PBEsol on HSE06 geometries run on rutile stannic oxide (space group P4₂/mnm, No. 136), oxygen-site nitrogen paired with tin-site zinc, defect charge 0, electron spin 1/2, point symmetry ~C1 finished: summed spin population Σρ(N) = 0.61 electrons, summed spin population Σρ(O) = 0.35 electrons, summed spin population Σρ(Sn) = 0.01 electrons, summed spin population Σρ(Zn) = 0.03 electrons